Y3Rh4In (space group No. 123)
functional: r2SCAN meta-GGA
elastic constant (C11): 190 GPa
elastic constant (C12): 88.2 GPa
elastic constant (C13): 101 GPa
elastic constant (C33): 181 GPa
elastic constant (C44): 47.7 GPa
elastic constant (C66): 32.5 GPa

Ta2SeS3 (space group P-6m2)
functional: r2SCAN+rVV10
energy of formation: -1.13 eV/atom

C12H14O10 (space group P-1)
functional: r2SCAN+rVV10 shifted to the HSE06 gap
refractive index at long wavelengths: 1.70
electronic permittivity: 2.88
refractive index at 589 nm: 1.74
birefringence at long wavelengths: 0.253
birefringence at 589 nm: 0.294
Abbe number: 22

Ti5GaAl2 (space group No. 139)
functional: r2SCAN meta-GGA
volume: 16.1 Å³/atom

NiPtP (space group No. 31)
functional: r2SCAN meta-GGA
nearest neighbours (Ni–P): 2.20 Å
nearest neighbours (Pt–P): 2.35 Å

Mg2ZnF6 (space group Pnnm)
functional: r2SCAN meta-GGA
mean Bader basin volume (Mg): 4.6 Å³
mean Bader basin volume (Zn): 8.6 Å³
mean Bader basin volume (F): 14.3 Å³

TiVNi6 (space group No. 187)
functional: r2SCAN meta-GGA
net moment: 0.12 μB/atom

Pd8GaSb2 (space group C2/m)
functional: r2SCAN meta-GGA
plasma frequency: 4.47 eV
rms Fermi velocity: 5.96 ×10⁵ m/s
resistivity times mean free path: 15.5 ×10⁻¹⁶ Ω m²
lowest plasma frequency: 3.64 eV
highest plasma frequency: 5.12 eV
resistivity times mean free path along best axis: 13.0 ×10⁻¹⁶ Ω m²

LaNiZnN (space group No. 129)
functional: r2SCAN meta-GGA
shear modulus: 48.0 GPa
Young's modulus: 127 GPa
Poisson ratio: 0.32
density: 7.13 g/cm³
hydrostatic bulk modulus: 117 GPa
universal anisotropy index: 0.05

Ce2PuO6 (space group No. 164)
functional: r2SCAN meta-GGA
electron density of states mass: 9.1 m_e
effective density of conduction states at 300 K: 6.9e+20 per cm³
distance to the next conduction band of its spin: 0.02 eV
distance to the conduction bottom of the other spin: 0.07 eV
hole mass: 9.0 m_e
hole density of states mass: 5.1 m_e

CsCuBr2Cl (space group I4/mmm)
functional: r2SCAN+rVV10
distance to the next valence band: 0.44 eV

YCo2P2 (space group No. 164)
functional: r2SCAN meta-GGA
field gradient Vzz (Y): -0.68 ×10²¹ V/m²
field gradient's asymmetry (Y): 0.00
field gradient Vzz (Co): 2.92 ×10²¹ V/m²
field gradient's asymmetry (Co): 0.00
quadrupole coupling size (Co): 29.7 MHz
highest NQR line (Co): 6.36 MHz